Calculated properties

According to HSE, a Si atom (bonded to 2 N at 1.81 to 1.84 Å and 2 Si at 2.25 to 2.31 Å; 1.1 Å from the defect's centre; 3.7 Å into the amorphous Si3N4 from the interface at the N face (000-1) of Al0.25Ga0.75N) at an N vacancy (charge 0; spin moment 1 μB; 3.7 Å into the amorphous Si3N4 from the interface at the N face (000-1) of Al0.25Ga0.75N) in a stack of Si$_{3}$N$_{4}$/Al$_{0.25}$Ga$_{0.75}$N system (polar Al$_{0.25}$Ga$_{0.75}$N orientations) (remark: one small model of the interface; the carrier is trapped on other atoms nearby) has a Si IAO charge (ground state) of 0.63 e.

According to HSE, a Si atom (bonded to 3 O at 1.65 to 1.70 Å and 1 Si at 2.36 Å; 1.3 Å from the defect's centre; 1.5 Å into the amorphous SiO2 from the interface) at an O vacancy (charge -2; 0.4 Å into the amorphous SiO2 from the interface) in a stack of SiO$_{2}$/Si$_{3}$N$_{4}$ stack (remark: one small model of the interface; the carrier is trapped on other atoms nearby) has a Si IAO charge (ground state) of 1.36 e.

According to HSE, a Si atom (bonded to 2 O at 1.63 to 1.66 Å and 2 Si at 2.37 to 2.43 Å; 3.8 Å from the defect's centre; 2.1 Å into the Si from the interface) at a Si vacancy (charge 0; 2.1 Å into the Si from the interface) in a stack of SiO$_{2}$/Si(001) under 1.5% biaxial tension (remark: one small model of the interface; atoms move off their sites) has a Si IAO charge (ground state) of 1.07 e.

According to HSE, a Si atom (bonded to 2 O at 1.61 Å, 1 H at 1.69 Å and 1 Ge at 2.35 Å; bonded to the added H; 0.2 Å into the Si0.5Ge0.5 from the interface) at interstitial H (charge +1; 1.8 Å into the Si0.5Ge0.5 from the interface) in a stack of SiO2 on Si0.5Ge0.5(001) strained to Si (remark: one small model of the interface; the alloy is an ordered stand-in; includes a wider rearrangement of the stack) has a Si IAO charge (ground state) of 1.28 e.

According to HSE, a Si atom (bonded to 4 Si at 2.41 to 2.54 Å; 0.8 Å from the defect's centre; 4.0 Å into the Si from the interface) at a Si vacancy (charge -1; spin moment 1 μB; 4.6 Å into the Si from the interface) in a stack of Si(001)–HfO$_{2}$ interface (remark: one small model of the interface; atoms move off their sites) has a Si IAO charge (ground state) of 0.07 e.

According to HSE, a Si atom (bonded to 4 O at 1.58 to 1.77 Å; 2.4 Å from the defect's centre; 5.3 Å into the amorphous SiO2 from the other interface) at interstitial H (charge +1; 5.7 Å into the amorphous SiO2 from the interface) in a stack of HfO$_{2}$ on SiO$_{2}$ (both amorphous) (remark: one small model of the interface) has a Si IAO charge (ground state) of 1.85 e.

According to HSE, a Si atom (bonded to 1 H at 1.42 Å and 3 O at 1.61 to 1.66 Å; bonded to the added H; 1.1 Å into the amorphous SiO2 from the interface) at an O vacancy with added 2 H (charge 0; 0.3 Å into the amorphous SiO2 from the interface) in a stack of o-Hf$_{0.5}$Zr$_{0.5}$O$_{2}$(100) on a-SiO$_{2}$ (remark: one small model of the interface; the alloy is an ordered stand-in; atoms move off their sites) has a Si IAO charge (ground state) of 1.52 e.

According to HSE, a Si atom (bonded to 4 O at 1.56 to 1.82 Å; 2.4 Å from the defect's centre; 2.2 Å into the amorphous SiO2 from the interface) at interstitial O (charge +1; spin moment 1 μB; 0.1 Å into the amorphous Al2O3 from the interface) in a stack of Al$_{2}$O$_{3}$ on SiO$_{2}$ (both amorphous) (remark: one small model of the interface; a lower structure may be missing) has a Si IAO charge (ground state) of 1.84 e.

At the HSE level, a Si atom (bonded to 3 O at 1.62 to 1.68 Å and 1 N at 1.75 Å; 4.4 Å from the defect's centre; 2.8 Å into the amorphous Si4O5N2 from the other interface) at interstitial H (charge +1; 4.9 Å into the amorphous Si4O5N2 from the interface) in a stack of Si(001)–Si$_{4}$O$_{5}$N$_{2}$ interface (remark: one small model of the interface) shows a Si IAO charge (ground state) of 1.74 e.